Simulation summary

- PbFCl-type NdSeF, T/K = 600: r²SCAN κph ∥ a 2.3 W/m-K, lattice thermal conductivity along the b axis 2.3 W/m-K, κ_lat (c axis) 1.9 W/m-K
- rhombohedral ordered In0.5Al0.5BO3 in R-3, hole transport: r2SCAN with spin–orbit coupling Seebeck coefficient α for a doping density of 1e+18/cm³ at 900 K 894 μV K⁻¹, Seebeck coefficient α for a doping density of 1e+19/cm³ at 900 K 696 μV K⁻¹, Seebeck coefficient α for a doping density of 1e+20/cm³ at 900 K 498 μV K⁻¹, Seebeck coefficient α for a doping density of 1e+21/cm³ at 900 K 299 μV K⁻¹
- rhombohedral Ca3(BO3)2 in R-3c: r²SCAN temperature derivative of the conduction band minimum energy at 300 K without thermal expansion -0.45 meV/K, conduction band edge shift due to zero-point motion in a fixed cell -283 meV, conduction band edge shift at 300 K (fixed lattice) -354 meV
- tetragonal Tl2MnSnTe4 (thallium manganese tin telluride) in I-42m, T/K = 300: r2SCAN+rVV10 v_median of heat carriers along the axis of smallest κ 0.84 km s⁻¹, median lifetime of the phonons responsible for heat conduction along the hardest heat-flow direction 14 ps